First-principles data

Calculations on a solid solution of 20 mol% GaSe in InSe, Cd-doped at a level of 10^15 cm⁻³, after growth at 650 °C with anion share 0.78 with VASP (PBEsol with hybrid band edges) yield a log10 of the solubility limit in cm⁻³ of 18.16 and a chemical-potential supersaturation of -0.728 eV. Calculations on InP, doped with 10^15.5 cm⁻³ Mg, grown at 600 °C with anion share 0.7 with HSE (33% exact exchange) defect and phase energies in mass action yield a log10 of the solubility limit in cm⁻³ of 17.96 and a chemical-potential supersaturation of -0.608 eV. Calculations on Li-doped CuBr (10^15 cm⁻³) grown at 280 °C with an anion share of 1 with VASP (PBEsol with hybrid band edges) (remark: a lower limit) yield a log10 of the solubility limit in cm⁻³ of 21.50. With VASP (PBEsol), we obtain for GaP, doped with 10^15.4 cm⁻³ Be and 10^18 cm⁻³ N, grown at 600 °C with anion share 0.7 (remark: an upper limit) a log10 of the solubility limit in cm⁻³ of 10.00. Calculations on CuGaSe2 grown at 600 °C (anion share 1, Cu share 1) with Li at a doping level of 10^17.2 cm⁻³ with VASP (PBEsol with hybrid band edges) (remark: a lower limit) yield a log10 of the solubility limit in cm⁻³ of 21.50. With VASP (PBEsol), we obtain for CuInSe2, doped with 10^18 cm⁻³ Li, grown at 600 °C with anion share 1 and copper share 0.7 (remark: a lower limit) a log10 of the solubility limit in cm⁻³ of 21.50. With VASP (PBEsol with hybrid band edges), we obtain for WS2 with 30% MoS2, doped with 10^20.7 cm⁻³ Nb and 10^18 cm⁻³ F, grown at 900 °C with anion share 1 and 10^−4 bar of hydrogen, annealed at 550 °C (remark: hydrogen from H2 or its compound with the anion, whichever gives it the lower chemical potential; an upper limit) a log10 of the solubility limit in cm⁻³ of 10.00. Calculations on CuAlO2, doped with 10^19.3 cm⁻³ Mg, grown at 1060 °C with anion share 1 and copper share 0 with VASP (PBEsol) (remark: a lower limit) yield a log10 of the solubility limit in cm⁻³ of 21.50. Calculations on MgTe alloyed with 8% ZnTe, co-doped with 10^16.12 cm⁻³ Li and 10^16 cm⁻³ Cl and grown at 720 °C with an anion share of 1 with VASP (PBEsol) yield a log10 of the solubility limit in cm⁻³ of 20.80 and a chemical-potential supersaturation of -0.242 eV. With HSE (33% exact exchange) defect and phase energies in mass action, we obtain for Zn-doped GaP (10^18.5 cm⁻³) grown at 900 °C with an anion share of 0.5 a log10 of the solubility limit in cm⁻³ of 19.35 and a chemical-potential supersaturation of -0.357 eV. With HSE06 defect and phase energies in mass-action equilibrium, we obtain for Zn-doped GaSe (10^16 cm⁻³) grown at 450 °C with an anion share of 0.9 a log10 of the solubility limit in cm⁻³ of 15.47 and a chemical-potential supersaturation of 0.149 eV. Calculations on a solid solution of 15 mol% GeO2 in SnO2, N-doped at a level of 10^15.4 cm⁻³, after growth at 600 °C with anion share 1 with our DFT code (r2SCAN) (remark: an upper limit) yield a log10 of the solubility limit in cm⁻³ of 10.00. Calculations on Li-doped ZnTe (10^20.5 cm⁻³) grown at 1000 °C with an anion share of 1 with HSE (33% exact exchange) defect and phase energies in mass action yield a log10 of the solubility limit in cm⁻³ of 20.47 and a chemical-potential supersaturation of 0.00419 eV. With HSE (33% exact exchange) defect and phase energies in mass action, we obtain for Be-doped GaAs (10^19.12 cm⁻³) grown at 1000 °C with an anion share of 0.38 a log10 of the solubility limit in cm⁻³ of 20.04 and a chemical-potential supersaturation of -0.482 eV. With VASP (PBEsol), we obtain for GaAs alloyed with 40% GaP, co-doped with 10^18 cm⁻³ Be and 10^18 cm⁻³ N and grown at 600 °C with an anion share of 0.7 (remark: an upper limit) a log10 of the solubility limit in cm⁻³ of 10.00. With our DFT code (r2SCAN), we obtain for GaSb with 46% GaAs, doped with 10^19.62 cm⁻³ Be, grown at 400 °C with anion share 0.7 a log10 of the solubility limit in cm⁻³ of 20.16 and a chemical-potential supersaturation of -0.199 eV. With HSE (33% exact exchange) defect energies with mass action, we obtain for Zn-doped (10^20.4 cm⁻³) CuAlS2 alloyed with 10% CuGaS2 and grown at 950 °C with an anion share of 1 and a Cu share of 1 a log10 of the solubility limit in cm⁻³ of 20.33 and a chemical-potential supersaturation of 0.0169 eV. Calculations on carbon-doped GaAs with a dopant concentration of 10^16.4 cm⁻³, annealed at 400 °C after growth at 600 °C, an anion share of 0.2 and a hydrogen pressure of 10^−1 bar with HSE (33% exact exchange) defect and phase energies with PBEsol corrections in mass action yield a log10 of the solubility limit in cm⁻³ of 10.41 and a chemical-potential supersaturation of 1.18 eV. Calculations on BP with 40% BAs, doped with 10^17.65 cm⁻³ Mg, grown at 900 °C with anion share 0 and 10^−3 bar of hydrogen, annealed at 575 °C with VASP (PBEsol with hybrid band edges) (remark: an upper limit) yield a log10 of the solubility limit in cm⁻³ of 10.00.